Calculated properties

## gaseous Al(NEtMe)2, name: bis(ethylmethylamido)aluminium
G0W0@ωB97X-D3(BJ)//ωB97X-D3(BJ) results
remark: not checked against measurements
negative of the energy of occupied level 1 relative to vacuum, counted from the highest, degenerate levels grouped: 7.5 eV
negative of the energy of occupied level 2 relative to vacuum, counted from the highest, degenerate levels grouped: 8.2 eV
negative of the energy of occupied level 3 relative to vacuum, counted from the highest, degenerate levels grouped: 8.7 eV
negative of the energy of occupied level 4 relative to vacuum, counted from the highest, degenerate levels grouped: 11.3 eV
negative of the energy of occupied level 5 relative to vacuum, counted from the highest, degenerate levels grouped: 12.0 eV
negative of the energy of occupied level 6 relative to vacuum, counted from the highest, degenerate levels grouped: 12.4 eV

## wurtzite zinc(II) oxide, nitrogen-sulfur pair (N(O)–S(O)), charge -1, C1 symmetry, local vibrational mode: the highest of 4
r2SCAN meta-GGA results
remark: its lab check passed, but had no case like this
Δω_harm (¹⁴N → ¹⁵N at the defect N): -19.2 cm^-1